First-principles data

PBEsol predicts that Co [Fm-3m] (in tension along [111], other stresses relaxed) (remark: past the first instability in PBEsol) has a min. Co-Co distance at max. stress (neighbors defined at zero strain) of 2.38 Å and a longest Co–Co bond length at peak stress (bonds as defined in the unstrained crystal) of 2.86 Å.
r²SCAN predicts that the Co-Al compound CoAl [Pm-3m] (in compression along [110], other stresses relaxed) (remark: run without spin, though a magnetic state lies lower at the highest stress) has a min. Co-Co distance at max. stress (neighbors defined at zero strain) of 2.66 Å, a longest Co–Co bond length at peak stress (bonds as defined in the unstrained crystal) of 3.10 Å, a min. Al-Al distance at max. stress (neighbors defined at zero strain) of 2.66 Å, a longest Al–Al bond length at peak stress (bonds as defined in the unstrained crystal) of 3.10 Å, a minimum Co–Al distance at maximum stress among atoms that are neighbors in the unstrained crystal of 2.34 Å and a d_max(Co–Al) at peak stress over pairs that are neighbors at zero strain of 2.53 Å.